{"formula": "Al3InO6", "sg": "Cm", "xc": "GGA-PBE", "volume [Å³/atom]": 10.7}
{"formula": "NiCoSi2", "sg": "Pmn21", "case": "-1.5% biaxial strain in the (100) plane", "xc": "GGA-PBEsol", "volume [Å³/atom]": 11.6}
{"formula": "GaInBi2O6", "sg": "P-6m2", "xc": "MACE-MPA-0 (machine-learned potential)", "remark": "without LO-TO splitting", "highest zone-center phonon [cm-1]": 594}
{"formula": "CaF2-type CoSi2", "case": "-4.5% biaxial strain in the (001) plane", "xc": "PET-OMat-S (machine-learned potential)", "remark": "without LO-TO splitting", "highest zone-center phonon [cm-1]": 370}
{"formula": "Ni3Si", "sg": "Pm-3m", "xc": "GGA-PBE", "remark": "doubtful", "density of states within about 0.2 eV of the Fermi level [states/eV per atom]": 0.461}
{"formula": "Ni6PSn2", "sg": "P-62m", "xc": "DFT-LDA", "formation energy [eV/atom]": -0.36}
{"formula": "AlGa2ScO6", "sg": "R3", "case": "R3 order with 50% unlike pairs", "xc": "SevenNet-l3i5 (machine-learned potential)", "formation energy [eV/atom]": -2.51}
{"formula": "In3PAs2", "sg": "C222", "xc": "MACE-MPA-0 (machine-learned potential)", "volume [Å³/atom]": 28.6}
{"formula": "TlGeI3", "sg": "R3m", "case": "+0.8% uniaxial strain along [0001]", "xc": "GLLB-SC", "hole mass (harmonic mean over directions) [m_e]": 0.232}
{"formula": "PbGe", "sg": "P-3m1", "xc": "GGA-PBE", "lowest optical phonon at the zone centre (negative if imaginary) [cm⁻¹]": 14.06}
{"formula": "VFeO3", "sg": "R3c", "xc": "GGA-PBEsol", "remark": "doubtful", "density of states within about 0.2 eV of the Fermi level [states/eV per atom]": 0.554, "spin polarisation near the Fermi level [%]": -99.22, "largest spin moment on one atom [μB]": 3.591}
{"formula": "TiHfO4", "sg": "Cmmm", "xc": "PBEsol+U", "energy relative to the P-4m2 structure [meV/atom]": -65.06}
{"formula": "SiGe", "sg": "P-3m1", "xc": "GFN1-xTB (tight binding)", "volume [Å³/atom]": 23.1}
{"formula": "Ge2BiSbS5", "sg": "Cm", "case": "-0.5% uniaxial strain along [001]", "xc": "PET-OMat-S (machine-learned potential)", "volume [Å³/atom]": 25.4}
{"formula": "1T-SnSe2", "sg": "P-3m1", "experiment": "a = 3.81, c = 6.14 Å (single crystal), density 6.01 g/cm³ (trigonal)", "xc": "PBE+D3(BJ)", "lattice constant a [Å]": 3.842, "lattice constant c [Å]": 6.009, "density [g/cm³]": 5.982, "mean distance to the nearest neighbour [Å]": 2.731, "shortest distance from Sn to another atom [Å]": 2.731}
{"formula": "ZnGe2SnO5", "sg": "P3m1", "xc": "rev-vdW-DF2", "volume [Å³/atom]": 14.9}
{"formula": "MgZn3S3Se", "sg": "P3m1", "xc": "r²SCAN", "volume [Å³/atom]": 21.1}
{"formula": "Mo2WTaP4", "sg": "Pmm2", "xc": "PET-OMAD-S (machine-learned potential)", "formation energy [eV/atom]": -0.75}
{"formula": "ZrHfGe2O8", "sg": "P2", "case": "+1% biaxial strain in the (100) plane", "xc": "r²SCAN", "longest distance from Hf to its first shell of neighbours [Å]": 2.080, "strain normal to the (100) plane [%]": -1.159}
{"formula": "Ag2TaNbO6", "sg": "Cm", "xc": "SCAN", "calculated smallest direct gap [eV]": 2.346}
{"formula": "HfO2", "case": "freestanding sheet, on the lattice of PtO2", "xc": "GGA-PBE", "electron affinity [eV]": 3.31}
{"formula": "MnV4O10", "sg": "C2/m", "xc": "PBE+U", "largest spin moment on one atom [μB]": 4.600}
{"formula": "Cu2Ru", "sg": "Fm-3m", "xc": "GGA-PBEsol", "volume [Å³/atom]": 15.0}
{"formula": "NdOI", "sg": "P4/nmm", "case": "at 8 GPa", "xc": "MACE-MPA-0+D3(BJ) (machine-learned potential)", "volume [Å³/atom]": 20.7}